BaSn$_{4}$Sb$_{2}$ (R$\bar{3}$m, no. 166); r2SCAN+rVV10; formation enthalpy: -0.2 eV per atom
C$_{4}$H$_{4}$N$_{8}$ (P2$_{1}$/c, no. 14); r2SCAN+rVV10; formation enthalpy: 0.4 eV per atom
Sc$_{4}$Co$_{4}$Ga (C2/m, no. 12); r2SCAN; formation enthalpy: -0.3 eV per atom
Rb$_{2}$Er$_{2}$ZrS$_{6}$ (C2/m, no. 12); r2SCAN+rVV10; formation enthalpy: -2.1 eV per atom
KAlVCl$_{6}$ (P$\bar{3}$1c, no. 163); r2SCAN+U+rVV10; formation enthalpy: -1.8 eV per atom
TiNiPd$_{6}$ (P4/mmm, no. 123); r2SCAN; formation enthalpy: -0.3 eV per atom
BaRuGe3 (I4mm); r2SCAN; formation enthalpy: -0.4 eV per atom
C6H5NO4S (P21/c); r2SCAN+rVV10; formation enthalpy: -0.3 eV per atom
K$_{3}$SiF$_{7}$ (P4/mbm, no. 127); r2SCAN; formation enthalpy: -3.3 eV per atom
Ba$_{2}$CeHgSe$_{5}$ (Cmc2$_{1}$, no. 36); r2SCAN+rVV10; formation enthalpy: -1.8 eV per atom
TlCl4 (C2/m); r2SCAN+rVV10; formation enthalpy: -0.8 eV per atom
FrHF$_{3}$ (P2$_{1}$/c, no. 14); r2SCAN; formation enthalpy: -1.9 eV per atom
Tl$_{2}$Ga$_{2}$Sb$_{2}$O$_{7}$ (P$\bar{3}$m1, no. 164); r2SCAN; formation enthalpy: -1.5 eV per atom
Mg4NiPt3 (I4/mmm); r2SCAN; formation enthalpy: -0.7 eV per atom
Ag3ZrCl8 (C222); r2SCAN+rVV10; formation enthalpy: -1.3 eV per atom
Sr$_{3}$UPu$_{2}$P$_{6}$ (C2/m, no. 12); r2SCAN+rVV10; formation enthalpy: -1.4 eV per atom